Calculated properties

Calculations on NpSb3S6 (#11) with r²SCAN+rVV10 yield a calculated minimum vertical gap between the valence and conduction bands of 0.33 eV and a calculated Eg (with SOC) of 0.12 eV.

Calculations on Pb3Cu3(PO4)4 (#15) with HSE06 yield a calculated minimum vertical gap between the valence and conduction bands of 3.67 eV and a calculated Eg (with SOC) of 3.61 eV.

Calculations on BaB2S6 (#64) with GW (G₀W₀@r²SCAN) yield a calculated minimum vertical gap between the valence and conduction bands of 4.34 eV, a Z_VBM of 0.78, a Z(CBM) of 0.79, a calculated Eg (with SOC) of 4.27 eV and a calculated smallest same-k valence-to-conduction gap with SOC of 4.34 eV.

Calculations on Rb2HgU3Se8 (#1) with r²SCAN+rVV10 yield a calculated minimum vertical gap between the valence and conduction bands of 0.16 eV and a calculated Eg (with SOC) of 0.10 eV.

With HSE06, we obtain for MgGaAlO4 (#91) a calculated minimum vertical gap between the valence and conduction bands of 5.94 eV and a calculated Eg (with SOC) of 5.90 eV.

Calculations on Rb2GaNpCl6 (#2) with HSE06 yield a calculated minimum vertical gap between the valence and conduction bands of 3.60 eV.

Calculations on Tl2SnCl2F2 (#139) with HSE06 yield a calculated minimum vertical gap between the valence and conduction bands of 2.67 eV, a calculated Eg (with SOC) of 2.12 eV and a calculated smallest same-k valence-to-conduction gap with SOC of 2.48 eV.

With HSE06, we obtain for Ba6Nd2Ti4O17 (#194) (remark: 4f levels left out) a calculated minimum vertical gap between the valence and conduction bands of 4.38 eV.

Calculations on C24H26N4O4 (#2) with r²SCAN+rVV10 yield a calculated minimum vertical gap between the valence and conduction bands of 2.62 eV.

Calculations on FeV6Sb3O24 (#146) with HSE06 yield a calculated minimum vertical gap between the valence and conduction bands of 3.83 eV and a calculated Eg (with SOC) of 3.73 eV.

With HSE06, we obtain for C7H2ClF3O2 (P21/c) a calculated minimum vertical gap between the valence and conduction bands of 4.30 eV and a calculated Eg (with SOC) of 3.94 eV.

Calculations on Cs3LiMg2Cl8 (#164) with r²SCAN+rVV10 yield a calculated minimum vertical gap between the valence and conduction bands of 5.92 eV.

Calculations on ordered Cd0.2Zn0.8Te (#156) with HSE06 yield a calculated minimum vertical gap between the valence and conduction bands of 1.86 eV, a calculated Eg (with SOC) of 1.55 eV and a calculated smallest same-k valence-to-conduction gap with SOC of 1.55 eV.

With HSE06, we obtain for NpCl3 (#176) a calculated minimum vertical gap between the valence and conduction bands of 3.77 eV.

Calculations on C12H10CoN6O6 (#14) with HSE06 yield a calculated minimum vertical gap between the valence and conduction bands of 3.81 eV.

With HSE06, we obtain for Yb2MnS4 (Fd-3m) a calculated minimum vertical gap between the valence and conduction bands of 1.81 eV.

Calculations on KLiMnSe2 (#119) with HSE06 yield a calculated minimum vertical gap between the valence and conduction bands of 3.37 eV.

Calculations on TlCo(SO4)2 (#12) with HSE06 yield a calculated minimum vertical gap between the valence and conduction bands of 2.31 eV and a calculated Eg (with SOC) of 2.29 eV.

Calculations on RbLiCdTe2 (#119) with HSE06 yield a calculated minimum vertical gap between the valence and conduction bands of 2.28 eV, a calculated Eg (with SOC) of 2.05 eV and a calculated smallest same-k valence-to-conduction gap with SOC of 2.05 eV.

With r²SCAN, we obtain for CsPTeO5 (#2) a calculated minimum vertical gap between the valence and conduction bands of 4.64 eV and a calculated Eg (with SOC) of 4.46 eV.

Calculations on C6H11O5N (P1) with HSE06 yield a calculated minimum vertical gap between the valence and conduction bands of 6.74 eV and a calculated Eg (with SOC) of 6.61 eV.

With HSE06, we obtain for Na3BiCd2O6 (#12) a calculated minimum vertical gap between the valence and conduction bands of 2.46 eV, a calculated Eg (with SOC) of 2.38 eV and a calculated smallest same-k valence-to-conduction gap with SOC of 2.47 eV.

Calculations on TlAgMg2F6 (#225) with r²SCAN yield a calculated minimum vertical gap between the valence and conduction bands of 4.28 eV and a calculated Eg (with SOC) of 3.10 eV.

Calculations on K2MnVBr6 (#14) with HSE06 yield a calculated minimum vertical gap between the valence and conduction bands of 3.43 eV.

Calculations on CsKSnSe2S (C2/m) with HSE06 yield a calculated minimum vertical gap between the valence and conduction bands of 2.95 eV, a calculated Eg (with SOC) of 2.80 eV and a calculated smallest same-k valence-to-conduction gap with SOC of 2.95 eV.

Calculations on C18H24FeN14O6 (R-3) with r²SCAN+rVV10 yield a calculated minimum vertical gap between the valence and conduction bands of 1.59 eV.

Calculations on Ag6Mo10O33 (#2) with HSE06 yield a calculated minimum vertical gap between the valence and conduction bands of 3.15 eV and a calculated Eg (with SOC) of 3.07 eV.

With HSE06, we obtain for Li5AlS4 (#59) a calculated minimum vertical gap between the valence and conduction bands of 4.70 eV and a calculated Eg (with SOC) of 4.69 eV.

Calculations on MgMnVF6 (P42nm) with HSE06 yield a calculated minimum vertical gap between the valence and conduction bands of 3.55 eV.

Calculations on Rb2KHfOF5 (I4mm) with r²SCAN yield a calculated minimum vertical gap between the valence and conduction bands of 5.11 eV and a calculated Eg (with SOC) of 5.08 eV.

With HSE06, we obtain for TiGeF6 (Fm-3m) a calculated minimum vertical gap between the valence and conduction bands of 4.06 eV and a calculated Eg (with SOC) of 4.05 eV.

Calculations on NpCCl (#12) with HSE06 yield a calculated minimum vertical gap between the valence and conduction bands of 0.52 eV.